First-principles data

According to HSE06 on r2SCAN geometries, an O atom (bonded to 2 In and 1 Ga; 2.77 Å from the defect) (the lower in coupling of 2 such) at an O vacancy (charge +2; the missing O was bonded to 2 In and 1 Ga; nearest metals Ga at 2.1 Å, In at 2.4 Å, In at 2.4 Å, In at 3.5 Å and Ga at 3.7 Å) in amorphous In-Ga-Zn-O (In:Ga:Zn = 3:2:1) (remark: such values missed their lab check; a learned potential made the glass) has a ¹⁷O quadrupole coupling C_Q (eQV_zz/h) of 3.94 MHz.
At the HSE06 on r2SCAN geometries level, an O atom (bonded to 1 In and 2 Ga; 2.63 Å from the defect) at an O vacancy (charge +2; the missing O was bonded to 2 In and 1 Ga; nearest metals In at 1.7 Å, Ga at 2.1 Å, In at 2.5 Å, Ga at 2.8 Å and Zn at 3.0 Å) in amorphous In-Ga-Zn-O (In:Ga:Zn = 2:3:1) (remark: such values missed their lab check; a learned potential made the glass; includes a lasting rearrangement of the glass) shows a ¹⁷O quadrupole coupling C_Q (eQV_zz/h) of 5.86 MHz.
At the HSE06 on r2SCAN geometries level, an O atom (bonded to 2 In and 2 Zn; 3.15 Å from the defect) at an O vacancy with one H 2.1 Å away (charge -1; as H on metal; the missing O was bonded to 3 In and 1 Zn; the metals nearest to the vacant site are Zn at 1.7 Å, In at 1.7 Å, In at 2.1 Å, In at 2.6 Å and Zn at 3.6 Å) in amorphous In-Ga-Zn-O (In:Ga:Zn = 2:1:2) (remark: such values missed their lab check; a learned potential made the glass; it may ionize in a larger cell; metals trap two of the electrons, and in HSE06 such forms are almost never as stable as charge +1) shows a ¹⁷O quadrupole coupling C_Q (eQV_zz/h) of -2.19 MHz.
At the HSE06 on r2SCAN geometries level, an O atom (bonded to 2 Ga and 1 Zn; 1.81 Å from the defect) at interstitial H (charge -1; as a hydroxyl; nearest metals Ga at 2.3 Å, Zn at 2.4 Å, Ga at 2.6 Å, Ga at 3.1 Å and Zn at 3.2 Å) in amorphous oxide of Ga and Zn in the atomic ratio 5:1 (remark: such values missed their lab check; a learned potential made the glass; metals trap two of the electrons) shows a ¹⁷O quadrupole coupling C_Q (eQV_zz/h) of 4.00 MHz.